According to HSE06 on r2SCAN geometries, an O atom (bonded to 2 In and 2 Ga; 3.06 Å from the defect) at interstitial H (charge -1; as a hydroxyl; nearest metals Zn at 2.2 Å, In at 2.4 Å, In at 2.6 Å, In at 2.8 Å and Ga at 3.3 Å) in amorphous In-Ga-Zn oxide (In:Ga:Zn = 2:3:1) (remark: such values missed their lab check; a learned potential made the glass; metals trap two of the electrons, and in HSE06 such forms are almost never as stable as charge +1) has a C_Q(¹⁷O) of 3.47 MHz.
At the r2SCAN+rVV10 level, the reaction Si-C + HBr → Si-Br + H-C of one molecule with one Si-C bond in non-crystalline SiOCN with 11 atom % H (represented by Si40O40N18C10H14) (lowest found in a search over such bonds) (remark: barely checked against measurements; the glass is a bond-switching model; probably about 0.2 eV too low, to judge by coupled cluster on molecules) shows a transition state energy ETS (referenced to the free gas and pristine glass) of 0.48 eV.
According to r2SCAN on r2SCAN+rVV10 geometries, a surface O atom (bonded to H and Si, and to Zr of the adsorbate; 0.1 Å above the adsorbate-free surface's top heavy atom) beside the adsorbed product of the step O-Zr(NMe2)3* + H → O-Zr(NMe2)2(NMeCH2)* + H2 (earlier: Zr(NMe2)4 binds at O-H and loses NMe2 as HNMe2) on α-cristobalite SiO2(101) with 4.9 single silanols per nm² (coverage 0.61 per nm²) (remark: the product may have lower forms) has a ground-state Bader charge of O of -1.47 e and a net Bader charge of the core-ionized oxygen atom, core-hole charge included of -1.06 e.
According to a mean-field microkinetic model on r2SCAN+rVV10//rev-vdW-DF2 (worse than guessing on published processes), thermal ALD of Pt on Pt(111) using PtF6 and NH3 (doses: 10 Pa for 2 s then 100 Pa for 10 s, with 5 s purges) (remark: this model missed its lab check; saturation is unsure, as dense layers rebuild the surface; self-limited growth; the outcome rests on a by-product's vapour pressure, which is very unsure) has a net areal density of Pt atoms added per cycle at 200 °C of 3.1 atoms/nm².
At the PBEsol (partly with r2SCAN force constants) + T-matrix and Boltzmann transport level, a Re dopant on a C site (ReC) in 4H-SiC (P63mc, No. 186) (4H polytype, quasi-cubic (k) C site, charge +1, 2 unpaired electrons, Re relaxed off the site, no free-carrier scattering, 1e20 defects/cm³) (remark: the same calculation in r2SCAN missed its lab check on dopants that give free carriers; the defect's scattering is probably a little low; leaves out scattering by the defect's spin or reorientation; from a small supercell, whose images affect the defect strongly) shows an average phonon-defect scattering rate at 2 THz due to force-constant changes only of 0.24 ns⁻¹, an average phonon-defect scattering rate at 3 THz due to force-constant changes only of 1.4 ns⁻¹, an average phonon-defect scattering rate at 4 THz due to force-constant changes only of 5.3 ns⁻¹, an average phonon-defect scattering rate at 6 THz due to force-constant changes only of 88 ns⁻¹, an average phonon-defect scattering rate at 8 THz due to force-constant changes only of 170 ns⁻¹ and an average phonon-defect scattering rate at 12 THz due to force-constant changes only of 150 ns⁻¹.
At the RPBE + harmonic transition-state theory on rescaled r2SCAN geometries and vibrations level, a single N atom inserted into amorphous Ir45Ta55 (mean over cells, no tunneling) (remark: not checked against measurements; for H in metallic glasses such barriers are mostly above the measured ones; a learned potential made the glass; may be off by several orders of magnitude) shows a log₁₀ D (D in m²/s) at 25 °C of -53.1, a log₁₀ D (D in m²/s) at 100 °C of -43.8 and a log₁₀ D (D in m²/s) at 400 °C of -27.2.
According to r2SCAN meta-GGA, a Zn atom (bonded to 4 O; 3.97 Å from the defect) at an O vacancy (charge 0; the missing O was bonded to 3 Ga; nearest metals Ga at 1.5 Å, Ga at 1.6 Å, Ga at 2.1 Å, Ga at 3.6 Å and Ga at 3.7 Å) in amorphous gallium-zinc oxide (5:1 Ga:Zn) (remark: such values missed their lab check; a learned potential made the glass) has a C_Q (e²qQ/h) of ⁶⁷Zn of 26.9 MHz and an electric field gradient asymmetry parameter of 0.12.
According to ωB97X-D3(BJ), gaseous CrO2(OEt)2 (name: diethoxodioxochromium) has a minimum Cr–O distance between central atom and ligand of 1.547 Å, a max. central atom-ligand distance d(Cr-O) of 1.732 Å, a minimum O-Cr-O angle of 108 deg and a largest ∠O–Cr–O of 112 deg.
According to r2SCAN meta-GGA, a Zn atom (bonded to 5 O at 2.03 to 2.28 Å) in amorphous In-Zn oxide (In:Zn = 1:5) (defect-free, quenched sample 5) (remark: such values missed their lab check; a learned potential made the glass) has a C_Q (e²qQ/h) of ⁶⁷Zn of 17.9 MHz and an electric field gradient asymmetry parameter of 0.39.
According to RPBE//r2SCAN+rVV10, the reaction H2(g) + Cl* → H* + HCl(g) (exchange with a surface group; the molecule's H atom bonds to the surface group's Cl atom, and the rest of the molecule stays on the surface) at a surface Ga atom on otherwise bare GaAs(001)-c(4×4)α surface (a neighbouring As bears H, the dimer is the middle one of its block, 1.28 nm² cell) (remark: not checked against measurements) has a precursor-state adsorption energy before reaction (negative = bound) of 0.03 eV, an E_rxn (separated products vs. separated reactants) of 0.89 eV, a reaction energy from separated reactants to adsorbed products, before desorption of 1.02 eV and a desorption energy of the gas-phase product of -0.13 eV.
According to DD-r2SCAN, the Na–Sc complex (NaMg–ScMg) in MgO (Fm-3m, No. 225) (in its lowest form at each charge) (remark: not checked against measurements) has an algebraically smallest eigenvalue of Pij, the elastic dipole tensor, in the 0 charge state (positive if the crystal expands) of 9.3 eV, a second-largest principal component of the elastic dipole tensor for charge state 0 (positive if the defect expands the lattice) of 9.3 eV and a P1 in the 0 charge state (elastic dipole principal values ordered P1 ≥ P2 ≥ P3, positive for dilatation of the crystal) of 9.9 eV.
According to HSE06 on r2SCAN geometries, an O atom (bonded to 1 In, 1 Ga and 1 Zn; 4.00 Å from the defect) at interstitial H (charge -1; as H on metal; nearest metals In at 1.8 Å, Zn at 2.0 Å, Ga at 2.7 Å, In at 2.8 Å and Zn at 2.9 Å) in amorphous In-Ga-Zn oxide (In:Ga:Zn = 3:1:2) (remark: such values missed their lab check; a learned potential made the glass; usually not the lowest form at this charge; includes a lasting rearrangement of the glass) has a C_Q(¹⁷O) of 4.28 MHz.
According to r2SCAN with a full core hole, an O atom (neighbours Ga at 1.85 Å (which has 4 O), Zn at 1.94 Å (4 O), Zn at 2.00 Å (4 O)) in amorphous InGaZnO4 of low density (4.75 g/cm³) (defect-free, quenched sample 5, rearranged to a lower form, 1 eV broadening, energy scale calibrated to ZnO's measured peak) (remark: not checked against measurements; a learned potential made the glass) has a σ_peak (O K-edge absorption, 1st of 4 peaks) of 1.09 Mb, a X-ray absorption cross-section σ at the 2nd of 4 O K-edge peaks of 0.83 Mb, an O K-edge XANES intensity at the top of peak 3 of 4 (as a cross section) of 0.51 Mb and an O K-edge absorption cross section at the 4th of 4 peaks of 0.46 Mb.
According to harmonic transition-state theory on RPBE//rev-vdW-DF2, the reaction Ti(CH3)2Cp2* → Ti(cyclo[CCHCHCHCH])(CH3)2(Cp)* + H* on Si-terminated C54-TiSi2(111) precovered with 5.5 I per nm² (1.82 nm² cell) (remark: the surface itself rearranges; the layer rearranges into a higher form than its reference, and a lower one may exist; may be too fast, as any rise to the separated fragments isn't counted) has a base-10 logarithm of the reaction probability per incident gas molecule at 300 °C, if not blocked by the layer of -33.8.
According to HISS, a Si dangling bond (backed by three C) with added NH2 near the interface of Al2O3 on 4H-SiC(0001) (0.9 Å into the 4H-SiC from interface 1, the Si face, (0001), of 4H-SiC against Al2O3) (remark: one site in one model; shallow levels aren't counted; a lower structure may be missing; the passivant also bonds to other atoms; its depth differs with its charge) has a stable charge state q for all Fermi levels in the 4H-SiC gap of 0.00 e.
According to r2SCAN meta-GGA, interstitial O in a stack of amorphous Al2O3 between TiN(001) electrodes (2.1 Å inside the electrode from interface 1, 8.6×10¹³ per cm²) (remark: one site in one model; the defect moves or rebonds away from this site; includes a wider rearrangement of the stack; not checked against measurements) has a formation energy with the electron reservoir at the electrode Fermi level and O2 molecules as the atomic reservoir of -0.37 eV.